Computed values

ωB97M-V//r2SCAN+rVV10 run on a-HfO2 with an OH site density of 6.7 sites/nm², reaction Hf(NEtMe)4 → HfC12H32N4(H)* (in which the surface's O-H bond parts, with what it took from the surface in brackets; Hf(NEtMe)4 = tetrakis(ethylmethylamido)hafnium) at a full inhibitor layer of aniline (bound by aniline + OH* → C6H6N* + H2O; 4.2 per nm²), in-plane cell area 1.19 nm² (remark: not checked against measurements; a surface atom is drawn up, over an unknown barrier; an unconfirmed saddle; crowded by its periodic images; one patch of a glass that a learned potential made) finished: activation barrier (from the adsorbed state) = 2.18 eV
HSE06-D3(BJ)//r2SCAN+rVV10 with a CCSD(T) cluster correction run on (101)-oriented alpha-cristobalite SiO2 with a surface concentration of 4.9 NH2/nm2, reaction N-H* + InMe3 → N-InMe2* + CH4 (first ligand exchange), A_cell = 1.63 nm² (remark: r2SCAN+rVV10 missed its lab check on barriers; the surface is metastable, as it has a lower form) finished: activation barrier (from the adsorbed state) = 1.52 eV, transition-state energy (relative to the separated reactants) = 0.31 eV, reverse barrier (from the adsorbed products) = 1.75 eV
HSE06-D3(BJ)//r2SCAN+rVV10 run on hydroxylated α-Al2O3(0001), with 5.1 terminal OH and 5.1 bridging OH per nm², reaction O-H* + HfCl4 → O-HfCl3* + HCl (first ligand exchange), 1.37 nm² cell (remark: r2SCAN+rVV10 missed its lab check on barriers; a higher saddle may lie on the way; other bonds change too) finished: activation barrier (from the adsorbed state) = 1.54 eV, overall barrier (largest rise from any state to a later one, desorption included) = 1.54 eV
rev-vdW-DF2//r2SCAN+rVV10 run on Ge(100)(2×1)-Cl, one Cl atop each dimer atom, etch step (*Ge)GeCl3 + *Ge-Cl → *Ge-*Ge + GeCl4(g), where the two that stay were already bonded before the step (GeCl4 leaving, with a neighbour's Cl; once the site has reacted with 2 Cl2), 1.28 nm² slab cell (remark: r2SCAN+rVV10 missed its lab check on barriers; includes the strain of a crowded layer) finished: activation barrier = 0.21 eV, reverse barrier (from the adsorbed products) = 0.57 eV
rev-vdW-DF2//r2SCAN+rVV10 run on GaAs(110) clean surface, reaction In (adatom) + Ga (top layer) → In (top layer) + Ga (adatom) (an adatom's exchange into the top layer), in-plane supercell area 1.35 nm² (remark: not checked against measurements) finished: activation barrier = 1.30 eV, reverse barrier = 0.86 eV
PBE0-D3(BJ) on r2SCAN+rVV10 geometries run on a-Hf2Si2O5N2, reaction Hf-O + H2O → Hf-OH + H-O of one molecule with one Hf-O bond, for the bond with the lowest-energy transition state found (remark: barely checked against measurements; a learned potential made the glass; probably about 0.2 eV too low, to judge by coupled cluster on molecules; the search is unsure in glasses with a metal; the attacked bond doesn't fully break) finished: activation barrier (from the molecule's lowest state beside the bond) = 0.83 eV
r2SCAN+rVV10 run on otherwise H-covered Si(001)-2×1, reaction SiH2I2(g) → SiH2I* + I* (dissociative adsorption) at the two atoms of one dimer (bare Si and bare Si), 2.36 nm² cell (remark: this method missed its lab check on barriers; no saddle was found; the barrier from the intact adsorbed state is unknown) finished: activation barrier (from the start of the path) = 0.00 eV
RPBE//r2SCAN+rVV10 run on Nb(110) with 0.8 Cl per nm² on its terrace, etch step *NbCl + *Cl → NbCl2(g) (the Nb is an adatom, and takes Cl from the terrace), 1.23 nm² cell (remark: not checked against measurements; its electronic state is in doubt) finished: activation barrier = 0.38 eV, reverse barrier (from the adsorbed products) = 0.32 eV
HSE06-D3(BJ)//r2SCAN+rVV10 run on bare Si0.25Ge0.75(001)-2×1 surface, epitaxially strained to silicon (−3.0%), reaction Si2H6(g) → Si2H5* + H* (dissociative adsorption) at the two atoms of one dimer (bare Si and bare Si), in-plane supercell area 2.36 nm² (remark: r2SCAN+rVV10 missed its lab check on barriers; one random arrangement of the alloy) finished: activation barrier (from the adsorbed state) = 0.34 eV, transition-state energy (relative to the separated reactants) = -0.51 eV, reverse barrier = 2.13 eV, overall barrier (largest rise from any state to a later one) = 0.34 eV
rev-vdW-DF2//r2SCAN+rVV10 run on bare TiN(100), reaction Ru(dmbd)(CO)3 → Ru(CO)3* + dmbd* (Ru(dmbd)(CO)3 = tricarbonyl(2,3-dimethylbutadiene)ruthenium) at a full inhibitor layer of pyridine (bound by pyridine → C5H4N* + ½ H2; 4.5 per nm²), 1.78 nm² cell (remark: not checked against measurements; from a constrained structure, not a true saddle; its electronic state is in doubt) finished: activation barrier (from the adsorbed state) = 6.29 eV
r2SCAN+rVV10 run on bare W(110), reaction MoF6 → MoF4* + F* + F* (in which further bonds part too), 1.13 nm² cell (remark: this method missed its lab check on barriers; a higher saddle may lie on the way; a structure isn't fully relaxed; other bonds change too; the saddle may be that of another motion) finished: activation barrier (from the adsorbed state) = 0.24 eV, transition-state energy (relative to the separated reactants) = -3.24 eV
r2SCAN+rVV10 run on H-covered 4H-SiC(0001) with bilayer steps, apart from the reacting sites, reaction H2(g) + Cl* → H* + HCl(g) (exchange with a surface group; the two bonds swap partners) at a surface C atom at a step's edge, H bonded to a neighbouring C, A = 2.62 nm² per cell (remark: not checked against measurements; other bonds change too) finished: activation barrier (from the adsorbed state) = 2.53 eV, transition-state energy (relative to the separated reactants) = 2.48 eV, reverse barrier (from the adsorbed products) = 3.88 eV
r2SCAN+rVV10 run on amorphous Si2N2O with 1.7 NH2, 3.4 OH and 3.4 NH per nm², reaction NH2* + BuSH → SBu* + NH3 (BuSH = butanethiol), 1.18 nm² cell (remark: this method missed its lab check on barriers; its edge-sharing tetrahedra may be unusually reactive; one patch of a glass that a learned potential made; the slab has a lower form) finished: activation barrier (from the adsorbed state) = 1.12 eV, transition-state energy (relative to the separated reactants) = 0.39 eV
HSE06-D3(BJ)//r2SCAN+rVV10 run on GaN(0001) surface with spectator H adatoms away from the reaction site, reaction In(CH3)3(g) + NH2* → NH(In(CH3)2)* + CH4(g) (exchange with a surface group; the two bonds swap partners) at a surface Ga atom, fractional H surface coverage 0.75, Ga-H at a neighbouring site, slab supercell with 1.05 nm² surface area per side (remark: not checked against measurements; a higher saddle may lie on the way; the saddle covers only a later part of the step; the surface rearranged as it relaxed) finished: activation barrier (from an intermediate) = 1.87 eV, transition-state energy (relative to the separated reactants) = -1.08 eV, reverse barrier (from an intermediate) = 0.80 eV, overall barrier (largest rise from any state to a later one, desorption included) = 1.98 eV
r2SCAN+rVV10 run on native copper oxide modeled as Cu2O(100) with 5.6 bridging OH nm⁻², reaction Ru(EtCp)2 → Ru(EtCp)* + EtCp* (Ru(EtCp)2 = bis(ethylcyclopentadienyl)ruthenium), in-plane cell area 1.43 nm² (remark: this method missed its lab check on barriers; the saddle may be that of another motion) finished: activation barrier (from the adsorbed state) = 3.21 eV, transition-state energy (relative to the separated reactants) = 2.10 eV
HSE06-D3(BJ)//r2SCAN+rVV10 run on bare (110) face of InP, reaction H2S(g) → SH* + H* (dissociative adsorption; SH goes to the In atom and H to the P atom) at two bonded surface atoms (bare In and bare P), A_cell = 1.47 nm² (remark: r2SCAN+rVV10 missed its lab check on barriers) finished: activation barrier (from the adsorbed state) = 0.93 eV, transition-state energy (relative to the separated reactants) = -0.04 eV, reverse barrier = 1.22 eV
r2SCAN+rVV10 run on otherwise clean silicon (001)-(2×1) surface, reaction H* + H* → H2(g) (recombinative desorption) at neighbouring atoms of two dimers in one row (Si-H and Sn-H), in-plane supercell area 2.36 nm² (remark: this method missed its lab check on barriers; a state with two lone dangling bonds may have a lower, spin-polarized form) finished: activation barrier = 1.54 eV, reverse barrier (from the adsorbed products) = 0.27 eV
RPBE//r2SCAN+rVV10 run on clean Si(001)-(2×1), reaction AsH3(g) → AsH2* + H* (dissociative adsorption; AsH2 goes to the Si atom and H to the P atom) at the two atoms of one dimer (bare Si and bare P), in-plane supercell area 2.36 nm² (remark: r2SCAN+rVV10 missed its lab check on barriers; the adsorbed state is at another site) finished: activation barrier (from the adsorbed state) = 0.86 eV
HSE06-D3(BJ)//r2SCAN+rVV10 run on F-terminated Si0.5Ge0.5(100)-(2×1) surface with one F per dimer atom, etch step (*Ge)2SiF2 + HF(g) → (*Ge)SiF3 + *GeH (HF breaking the Si-Ge back bond; once the site has reacted with 1 F2), initial first coordination shell of one Si: F at 1.58, 1.59 Å and Ge at 2.37, 2.37 Å, in-plane cell area 1.22 nm² (remark: r2SCAN+rVV10 missed its lab check on barriers; one random arrangement of the alloy) finished: activation barrier (from the adsorbed state) = 1.53 eV, transition-state energy (relative to the separated reactants) = 1.11 eV, reverse barrier = 1.97 eV
r2SCAN+rVV10 run on Ru(0001) bearing 4.0 terrace F per nm², etch step *RuF + *F → RuF2(g) (the Ru is an adatom, and takes F from the terrace), 1.01 nm² slab cell (remark: not checked against measurements) finished: activation barrier = 0.54 eV, reverse barrier (from the adsorbed products) = 0.21 eV
HSE06-D3(BJ)//r2SCAN+rVV10 run on a-Si3N4 with 4.3 NH2/nm² and 4.3 NH/nm², reaction Ru(tmm)(CO)3 → Ru(tmm)(CO)2* + CO (Ru(tmm)(CO)3 = tricarbonyl(trimethylenemethane)ruthenium) at a full inhibitor layer of 1,2,4-triazole (bound by triazole + NH2* → C2H2N3* + NH3; 3.4 per nm²), in-plane cell area 1.16 nm² (remark: not checked against measurements; a higher saddle may lie on the way; its edge-sharing tetrahedra may be unusually reactive; one patch of a glass that a learned potential made; the slab has a lower form) finished: activation barrier (from the adsorbed state) = 2.02 eV
rev-vdW-DF2//r2SCAN+rVV10 run on amorphous InGaZnO4 surface bearing 6.9 OH groups per nm², reaction O-SnBr3* + H2O → O-SnBr2(OH)* + HBr (co-reactant's ligand exchange; following O-H* + SnBr4 → O-SnBr3* + HBr; the grafted Sn is bonded to two O of the surface), in-plane supercell area 1.16 nm² (remark: r2SCAN+rVV10 missed its lab check on barriers; a lower path may exist; one patch of a glass that a learned potential made; the barrier may be largely the molecule's release from another site; the saddle may be that of another motion) finished: activation barrier (from the adsorbed state) = 1.65 eV, transition-state energy (relative to the separated reactants) = 0.77 eV, reverse barrier (from an intermediate) = 0.35 eV, overall barrier (largest rise from any state to a later one, desorption included) = 1.96 eV
PBE0-D3(BJ) on r2SCAN+rVV10 geometries run on a-Zn2SiO4, reaction Si-O + H2O → Si-OH + H-O of one molecule with one Si-O bond, for cleavage of one typical Si–O bond of length 1.62 Å, Si center bound to 4 O, departing O bound to 1 Si and 2 Zn, angles at O of 120° and 141° to the bond (remark: barely checked against measurements; a learned potential made the glass; other bonds change too; probably about 0.2 eV too low, to judge by coupled cluster on molecules; the search is unsure in glasses with a metal; the highest of 2 saddles; includes the molecule's move from another atom, where it may react more easily; the attacked bond doesn't fully break) finished: activation barrier (from the molecule's lowest state beside the bond) = 0.53 eV
rev-vdW-DF2//r2SCAN+rVV10 run on a-Ta2O5 with an OH site density of 4.7 sites/nm², reaction Ru(C6H6)(chd) → Ru(C6H6)* + chd (Ru(C6H6)(chd) = (benzene)(1,3-cyclohexadiene)ruthenium), in-plane cell area 1.27 nm² (remark: r2SCAN+rVV10 missed its lab check on barriers; a lower path may exist; one patch of a glass that a learned potential made; the saddle may be that of another motion; the slab has a lower form) finished: activation barrier (from the adsorbed state) = 2.39 eV, transition-state energy (relative to the separated reactants) = 1.32 eV